Calculated properties

gaseous Ti2(C7H17N2O)2(OiPr)6 (C7H17N2O has SMILES CN(C)CC([O-])CN(C)C), from the crystal with space group C2/c, 4 formula units per primitive cell, hypothetical packing copied from the Zr analogue, an ordered model of a disordered crystal; rev-vdW-DF2; molecular dipole moment: 1.93 D; average Ti–O bond length: 1.980 Å; average Ti–N bond length: 3.140 Å; mean ligand-bridged Ti–Ti distance: 2.993 Å
gaseous Hf(OH)2F2; ωB97X-D3(BJ); molecular dipole moment: 3.29 D